GGA-PBEsol run on IrSbTe(100) slab (space group No. 29), 6.4 Å film finished: electron affinity χ = 4.5 eV
PBE0@PBE run on ordered Mg₀.₂₅Cd₀.₅Zn₀.₂₅Te(010) slab (space group No. 8), 4.6 Å film finished: electron affinity χ = 2.8 eV